Computed values

At the PET-MAD-S 1.6 (machine-learned potential) level, ordered Sn0.25Si0.75C [P3m1] (+2.25% biaxial strain in (0001), no Poisson relaxation) shows an energy relative to the unstrained cell of 17.99 meV/atom and a mean in-plane stress, positive in tension of 10.47 GPa.
At the PET-OMat-S (machine-learned potential) level, Ge3Si13 [Pm] (-0.75% biaxial strain in the (001) plane) shows an energy relative to the unstrained cell of 1.448 meV/atom and a mean in-plane stress, positive in tension of -1.500 GPa.
According to PET-MAD-S 1.6 (machine-learned potential), ordered Sn0.625Si0.375 [Cm] (under +2.25% shear between [010] and [001]) has an energy relative to the unstrained cell of 1.329 meV/atom and a shear stress of 0.643 GPa.
At the MACE-MPA-0 (machine-learned potential) level, ordered CrP0.5As0.5 [Pmn21] (uniaxial [010] strain of +2%) shows an energy relative to the unstrained cell of 3.112 meV/atom and a uniaxial stress, positive in tension of 3.667 GPa.
According to SevenNet-l3i5 (machine-learned potential), HfNb2VO8 [Cmmm] (uniaxial [001] strain of -0.8%) has an energy relative to the unstrained cell of 0.631 meV/atom and a uniaxial stress, positive in tension of -2.055 GPa.
At the PET-OMAD-S (machine-learned potential) level, AgCu2Al3O6 [C2/m] (-1.5% biaxial strain in (001), no Poisson relaxation) shows an energy relative to the unstrained cell of 5.910 meV/atom and a mean in-plane stress, positive in tension of -6.364 GPa.
At the PBEsol level, ordered Ge2.5Si0.5N4 [R-3m] (-2.4% biaxial strain in (0001), no Poisson relaxation) shows an energy relative to the unstrained cell of 24.36 meV/atom and a mean in-plane stress, positive in tension of -17.70 GPa.
At the PBEsol level, Ba2PbSnO6 [P4/mmm] (uniaxial [100] strain of -0.75%) shows an energy relative to the unstrained cell of 0.575 meV/atom and a uniaxial stress, positive in tension of -1.494 GPa.
According to PBE, HfTiO4 [I-4m2] (+0.75% biaxial strain in the (001) plane) has an energy relative to the unstrained cell of 1.149 meV/atom and a mean in-plane stress, positive in tension of 2.022 GPa.
According to rev-vdW-DF2, lead monoxide [Pmn21] (+1.6% biaxial strain in (010), no Poisson relaxation) has an energy relative to the unstrained cell of 1.741 meV/atom and a mean in-plane stress, positive in tension of 1.191 GPa.
According to GFN1-xTB (tight binding), ordered Ge0.5Si2.5N4 [Pm] ((010) in-plane biaxial strain of -1.5%) has an energy relative to the unstrained cell of 6.345 meV/atom and a mean in-plane stress, positive in tension of -5.934 GPa.
At the CHGNet 0.3.0 (machine-learned potential) level, CuInAl [Amm2] (uniaxial [100] strain of +1.5%) (remark: doubtful: it relaxed to a cell whose proportions differ from the given one's by over 8%) shows an energy relative to the unstrained cell of 0.318 meV/atom and a uniaxial stress, positive in tension of 0.385 GPa.
According to PBEsol, Cu2BiS3 [P21/c] (uniaxial [100] strain of +1.5%, laterally clamped) has an energy relative to the unstrained cell of 0.784 meV/atom and a uniaxial stress, positive in tension of 0.946 GPa.
At the PET-OMat-S (machine-learned potential) level, B6N5P [R3] ((0001) in-plane biaxial strain of -3.6%) shows an energy relative to the unstrained cell of 52.12 meV/atom and a mean in-plane stress, positive in tension of -36.18 GPa.
According to PET-OMAD-S+D3(BJ) (machine-learned potential), Mo2S3Te [P3m1] (+1.5% uniaxial strain along [0001]) has an energy relative to the unstrained cell of 1.009 meV/atom and a uniaxial stress, positive in tension of 1.234 GPa.
According to EAM (force field), PtCu4 [Immm] ((001) in-plane biaxial strain of +2.4%) (remark: doubtful: it relaxed to a cell whose proportions differ from the given one's by over 8%) has an energy relative to the unstrained cell of 9.631 meV/atom and a mean in-plane stress, positive in tension of 5.075 GPa.
At the MACE-MPA-0 (machine-learned potential) level, SrFe2P4O14 [P-1] ((001) in-plane biaxial strain of -1.5%) (remark: not the ground state) shows an energy relative to the unstrained cell of 2.564 meV/atom and a mean in-plane stress, positive in tension of -2.105 GPa.
According to MACE-MPA-0 (machine-learned potential), GeSi7C7Sn [P3m1] (uniaxial [0001] strain of +1%) has an energy relative to the unstrained cell of 0.711 meV/atom and a uniaxial stress, positive in tension of 1.744 GPa.
At the PBEsol level, ordered AlP0.5As0.5 [R3m] (+1% biaxial strain in (0001), no Poisson relaxation) shows an energy relative to the unstrained cell of 2.496 meV/atom and a mean in-plane stress, positive in tension of 1.873 GPa.
At the MACE-MPA-0+D3(BJ) (machine-learned potential) level, a sheet of gallium(II) telluride (isotropic in-plane strain of +1.5%) shows an energy relative to the unstrained cell of 3.627 meV/atom and a mean in-plane stress, positive in tension of 1.038 N/m.
At the PBE level, NaMgSb [P4/nmm] ((001) in-plane biaxial strain of -2.4%) shows an energy relative to the unstrained cell of 6.864 meV/atom and a mean in-plane stress, positive in tension of -1.614 GPa.
At the PET-MAD-S 1.6 (machine-learned potential) level, CsTlAs2F12 [P-1] (-1.2% biaxial strain in the (001) plane) shows an energy relative to the unstrained cell of 0.411 meV/atom and a mean in-plane stress, positive in tension of -0.343 GPa.
At the LDA level, Cd2PI [P3m1] ((0001) in-plane biaxial strain of -2.4%) shows an energy relative to the unstrained cell of 12.08 meV/atom and a mean in-plane stress, positive in tension of -2.789 GPa.
According to PET-OMAD-S (machine-learned potential), HfTiRu2O8 [P2/m] (uniaxial [100] strain of +2.4%, laterally clamped) has an energy relative to the unstrained cell of 4.992 meV/atom and a uniaxial stress, positive in tension of 6.143 GPa.
At the PET-OMAD-S (machine-learned potential) level, a sheet of Hf2Se3S (+1.6% uniaxial strain along a shortest lattice vector, other dimensions held) shows an energy relative to the unstrained cell of 1.957 meV/atom and a uniaxial stress, positive in tension of 0.994 N/m.
According to PBEsol, GaAlO3 [P21] (uniaxial [100] strain of +0.75%) has an energy relative to the unstrained cell of 0.156 meV/atom and a uniaxial stress, positive in tension of 0.672 GPa.
According to LDA, cubic potassium niobium oxide (uniaxial [111] strain of +1.2%) has an energy relative to the unstrained cell of 1.448 meV/atom and a uniaxial stress, positive in tension of 3.092 GPa.
At the EAM (force field) level, FePtPd2Ni4 [Pmm2] ((010) in-plane biaxial strain of +0.5%) shows an energy relative to the unstrained cell of 0.303 meV/atom and a mean in-plane stress, positive in tension of 0.753 GPa.
According to rev-vdW-DF2, Si3H [P-3m1] ((0001) in-plane biaxial strain of -2%) has an energy relative to the unstrained cell of 8.911 meV/atom and a mean in-plane stress, positive in tension of -3.989 GPa.
According to PBEsol, ordered AlP0.75As0.25 [Pm] (+1.5% biaxial strain in (100), no Poisson relaxation) has an energy relative to the unstrained cell of 5.582 meV/atom and a mean in-plane stress, positive in tension of 2.820 GPa.
According to MACE-MPA-0 (machine-learned potential), Pd3Co5Si8 [Cm] (uniaxial [100] strain of +1%) has an energy relative to the unstrained cell of 0.379 meV/atom and a uniaxial stress, positive in tension of 0.986 GPa.
According to Stillinger-Weber (force field), ordered Cd0.8Hg0.2Te [R3m] (+1.6% biaxial strain in (0001), no Poisson relaxation) has an energy relative to the unstrained cell of 5.308 meV/atom and a mean in-plane stress, positive in tension of 1.520 GPa.